{"formula": "free-standing (100) slab of monoclinic (P21/c) HfO₂ with 6 cation layers", "case": "H₂O uptake: 2 per 27 Å² per face", "xc": "LDA on r2SCAN+rVV10 geometries", "remark": "not checked against measurements", "E_rel w.r.t. monoclinic P21/c bulk and H₂O(g) at 0 K [meV per cation]": -155.6}
{"formula": "freestanding (010)-oriented ZrO₂ thin film 6 cation layers thick, cut from the ferroelectric orthorhombic Pca2_1 phase", "case": "P ∥ c, 4 H₂O(ads) per face, 27 Å² cell", "xc": "r2SCAN on r2SCAN+rVV10 geometries", "remark": "not checked against measurements", "E_rel w.r.t. monoclinic P21/c bulk and H₂O(g) at 0 K [meV per cation]": -193.3, "bulk energy difference ΔE, parent phase minus monoclinic (P21/c) phase [meV per cation]": 50.0}
{"formula": "freestanding (001)-oriented nonpolar Pbcn Hf₀.₅Zr₀.₅O₂ thin film with a thickness of 6 cation layers", "case": "indexed using lattice parameters 5.0, 5.7 and 5.2 Å, alternating planes of hafnium and zirconium, uptake of 2 H₂O per 28 Å² cell on each face", "xc": "r2SCAN on r2SCAN+rVV10 geometries", "remark": "not checked against measurements", "E_rel w.r.t. monoclinic P21/c bulk and H₂O(g) at 0 K [meV per cation]": 36.0, "bulk energy difference ΔE, parent phase minus monoclinic (P21/c) phase [meV per cation]": 107.5}